Computed values

r2SCAN+rVV10 gives one HCl molecule in amorphous Si4O5N2 (remark: not checked against measurements; a learned potential made the glass; for the intact gas, which may also react with the glass) an E_sol (most stable site, vs. free gas, < 0 if bound, median of 5 cells) of -0.29 eV and a ZPE-corrected solution energy at the most stable site (relative to the free gas, negative if bound, median of 5 cells) of -0.23 eV.
PBE0-D3(BJ) on r2SCAN+rVV10 geometries gives one He atom in amorphous Nb2O5 (remark: not checked against measurements; a learned potential made the glass) an E_sol (most stable site, vs. free gas, < 0 if bound, median of 5 cells) of -0.04 eV.
rev-vdW-DF2 on r2SCAN+rVV10 geometries predicts that one Xe atom in phosphorus-doped oxide (PSG) with 1 P per 8 Si (Si32P4O74 cell) (remark: not checked against measurements; the glass is a bond-switching model; in some cells counted from a lower form of the glass) has an E_sol (most stable site, vs. free gas, < 0 if bound, median of 5 cells) of -0.11 eV.
r2SCAN+rVV10 gives one HCl molecule in low-k organosilicate glass (SiCOH) with a 1:1 CH3:Si ratio (Si22C22O33H66 supercell) (remark: not checked against measurements; the glass is a bond-switching model) an E_sol (most stable site, vs. free gas, < 0 if bound, median of 5 cells) of -0.45 eV and a ZPE-corrected solution energy at the most stable site (relative to the free gas, negative if bound, median of 5 cells) of -0.40 eV.